| compound | space group | system | method | remark | result |
|---|---|---|---|---|---|
| gas-phase dissociative ionization e⁻ + SiF3(OMe) → SiF3 + OCH3⁺ (rearranged) + 2 e⁻ | - | - | PBE0-D3(BJ)//ωB97X-D3(BJ) | not checked against measurements | thermochemical threshold E<sub>th</sub>(0 K) 12.45 eV |
| the reaction NH2N* → NH2* + N* on Ir(211) | - | - | harmonic transition-state theory on RPBE//rev-vdW-DF2 | - | log₁₀ of the forward rate constant k<sub>f</sub> (s⁻¹) at 200 °C 5.2; log₁₀ of the forward rate constant k<sub>f</sub> (s⁻¹) at 300 °C 6.5; log₁₀ of the forward rate constant k<sub>f</sub> (s⁻¹) at 400 °C 7.3; log10(k<sub>rev</sub>/s⁻¹) at 300 °C, per site at unit coverages -6.7 |
| m-HfO<sub>2</sub> | - | defect pair of a missing oxygen atom and fluorine on the oxygen site, on the O site with 4 Hf neighbours at a mean 2.20 Å and the O site with 3 Hf neighbours at a mean 2.08 Å, net spin 0 μB at charge -1 and 1 μB at charge -2 | r2SCAN | a lower electronic state was found; one charge would lose its carrier to a band; from an extrapolated curve; such barriers missed their lab check, and real ones can be far lower | Marcus barrier for conduction-band electron capture by the -1 charge state 0.23 eV |
| SiBrCl<sub>3</sub>* → SiBrCl<sub>2</sub>* + Cl* on the Si-terminated NbSi<sub>2</sub>(10-12) surface | - | - | harmonic transition-state theory on rev-vdW-DF2 | this method missed its lab check on barriers | log₁₀ of the forward rate constant k<sub>f</sub> (s⁻¹) at 200 °C 8.1; log₁₀ of the forward rate constant k<sub>f</sub> (s⁻¹) at 300 °C 8.9; log₁₀ of the forward rate constant k<sub>f</sub> (s⁻¹) at 400 °C 9.4; log10(k<sub>rev</sub>/s⁻¹) at 300 °C, per site at unit coverages -2.8; log10 of the reaction probability per incident gas molecule at 300 °C -4.3 |
| Si dangling bond (backed by three O) with added OH near the interface of nitrided SiO2 on Si(001) | - | 5.9 Å into the amorphous SiO2 from interface 1 | r2SCAN | one site in one model; the site was built around H, so may be tight; a lower structure may be missing; not checked against measurements | passivation reaction energy (negative if exothermic) exchanging atoms with O2 molecules and H2 molecules (Fermi level at mid-gap of Si) -5.20 eV; energy of the passivation reaction consuming H<sub>2</sub>O and liberating 1/2 H<sub>2</sub>, for a Fermi level in the middle of the Si gap (negative values exothermic) -2.72 eV |
| ZrO<sub>2</sub>:Ti (3.12 cat%) in the monoclinic P21/c phase | - | stress-free, one quasi-random Zr31TiO64 cell | PBEsol | not checked against measurements | average ion-clamped dielectric constant ε<sub>∞</sub> 5.37 |
| shorted thin-film capacitor of wurtzite-structured Al<sub>0.67</sub>Sc<sub>0.33</sub>N(0001) with Ti-terminated TiN(111) as top and bottom electrodes | - | 8 cation planes thick, ordered alloy with zigzag chains of the rarer cation, rock-salt TiN strained to fit the film, abrupt single-domain model, with 2/3 N added for each outermost cation at its top interface, polarized toward the top interface | HSE06 band edges on the r2SCAN+rVV10 line-up | this method missed its lab check; the electrode is strained by up to 5.6% | n-type Schottky barrier with polarisation pointing away from the interface 0.96 eV; n-type Schottky barrier with polarisation pointing towards the interface 2.10 eV; E<sub>F</sub> − E<sub>V</sub> at the interface that the polarisation points away from 3.29 eV; hole Schottky barrier height with polarization pointing toward the interface 2.15 eV |
| bare bixbyite In2O3(111) | - | reaction In(HCOO)3* + 3 H* (on O) → In vacancy holding 3 H + In(HCOO)3(g) at a top In atom (originally bonded to 5 O), 1.78 nm² cell | r2SCAN+rVV10 | not checked against measurements; a state may be metastable; the last uptake includes an O atom's return to its site | energy required for desorption of the etch product 3.91 eV |
| non-crystalline In–Ga–Zn oxide with [In]:[Ga]:[Zn] = 4:2:3 | - | O atom (neighbours Ga at 1.86 Å (which has 4 O), Ga at 1.87 Å (4 O), In at 2.18 Å (6 O)), defect-free, quenched sample 3, 1 eV broadening, energy scale calibrated to ZnO's measured peak | LAK with a full core hole on r2SCAN geometries | such values missed their lab check; a learned potential made the glass | oxygen K-edge photoabsorption onset (defined by σ reaching 0.25 Mb) 532.38 eV; normalized first moment of the O K-edge XAS spectrum over 528–548 eV 538.62 eV; O K-edge NEXAFS peak position (1st of 3) 534.7 eV; O K-edge absorption peak energy (2nd of 3 peaks) 538.2 eV; hν at O K-edge XAS peak 3 of 3 544.5 eV |
| 4H-SiC | - | defect pair of the oxygen interstitial and a carbon-on-silicon antisite, 4H polytype, charge 0, C1 symmetry, local vibrational mode: the highest of 6, an asymmetric C-O-Si stretch | r2SCAN | - | harmonic vibrational frequency 1228 cm^-1; harmonic vibrational frequency with ¹⁸O substituted for ¹⁶O at the defect O atom 1188 cm^-1; wavenumber ν̃ in the harmonic approximation (C-13 rather than C-12 at a site 1.41 Å away from the defect's O) 1213 cm^-1 |
| trimethylindium on a clean molybdenum (110) surface | - | coverage 0.89 per nm², intact | rev-vdW-DF2 | the same calculation in r2SCAN+rVV10 missed its lab check; partly dissociated, with a bond stretched by over 18%; at best metastable, as a reacted form is lower in r2SCAN+rVV10 | adsorption energy (negative if bound) -1.84 eV |
| SiO<sub>2</sub> in non-crystalline form | - | one CH4 molecule, at one cell's bottleneck, in a ring of 7 Si and 7 O atoms, centred 2.26 Å from the nearest atom of the undisturbed glass, closest contact H to O 2.13 Å, at the transition state | r2SCAN+rVV10 | a learned potential made the glass | harmonic wavenumber ν̃ of the 13th highest guest mode in a rigid glass matrix 360 cm^-1; harmonic wavenumber ν̃ of the 14th highest guest mode in a rigid glass matrix 240 cm^-1 |
| one He atom on free-standing monolayer 1H-WS2 with two S vacancies, one in each face and as close as they can be | - | at the transition state for passing through | r2SCAN+rVV10 | bonds of the sheet break open | distance from the midplane of the sheet 0.00 Å; lateral distance from the defect center 1.32 Å; AIM atomic charge q(He) -0.14 e; minimum He(guest)–W(sheet) distance 1.78 Å; in-plane dilation Δr of the opening, as the mean displacement of the closest atoms away from the guest 0.32 Å; max. atomic displacement (sheet) 0.38 Å |
| amorphous InGaZnO<sub>4</sub> with a low mass density of 4.75 g cm⁻³ | - | Ga atom (with a share of the trapped electrons; neighbours O at 1.82, 1.85 and 1.88 Å; nearest metal In at 2.65 Å; 1.9 Å from the defect) at an O vacancy holding one H (charge -1; as H on metal; the missing O was bonded to 2 In and 1 Ga; nearest metals Ga at 1.9 Å, In at 2.0 Å, In at 2.2 Å, Zn at 3.3 Å and Zn at 3.4 Å) | r2SCAN | not checked against measurements; a learned potential made the glass; the structure isn't a minimum in HSE06; metals trap two of the electrons, and in HSE06 such forms are almost never as stable as charge +1; without the cell's charged background, about 0.2 eV higher per unit of positive charge; with the core hole its sign may differ | initial-state ΔBE(Ga 1s) vs. the Ga mean in the defect-free film -0.15 eV; Ga 1s binding energy shift without final-state effects, relative to the same atom in the absence of the defect -0.08 eV |
| orthorhombic zirconium silicide (ZrSi<sub>2</sub>) | Cmcm | 0.2 at.% excess Zr | RPBE + dilute-defect thermodynamics | the same calculation in r2SCAN missed its lab check on diffusion in compounds; a lower path may exist | c-axis effective activation energy for diffusion mediated by Zr vacancies at 300 °C, E<sub>f</sub> + E<sub>m</sub> 7.98 eV; effective diffusion activation energy parallel to c at 300 °C, divacancy mechanism, including formation and migration terms 5.35 eV; effective diffusion activation energy, interstitial Zr, c direction, 300 °C, including formation and migration contributions 4.29 eV |
| Ru(0001) slab, initially bare, with S surface coverage of 11.9 atoms per square nanometre | - | 0.76 nm² cell | RPBE//r2SCAN+rVV10 | a rebuilt layer, which a real surface needn't reach; r2SCAN+rVV10 missed its lab check on level shifts | WF 4.94 eV; Φ(modified) − Φ(unmodified) 0.15 eV |